Computed values

When Hf(OEt)4 adsorbed on bare Mo(110) (molecularly adsorbed at 0.65 per nm²) is calculated with r2SCAN+rVV10, the shortest bond from adsorbate Hf to surface Mo is 2.79 Å, the shortest bond from adsorbate O to surface Mo is 2.11 Å, the largest change in Hf-O bond length on adsorption is 0.214 Å and the largest change in C-O bond length on adsorption is 0.034 Å.